{"compound": "the gas-phase ion-pair formation e⁻ + In(CF3) → In⁺ + CF3⁻ + e⁻", "method": "B2GP-PLYP-D3(BJ)//ωB97X-D3(BJ)", "remark": "not checked against measurements", "0 K thermochemical threshold energy [eV]": 6.50}
{"compound": "NH_Te defect in free-standing single-layer 2H-MoTe2", "method": "HSE06 hybrid DFT", "remark": "not checked against measurements", "formation energy when neutral (from N2 gas, H2 gas and solid Te) [eV]": -0.01}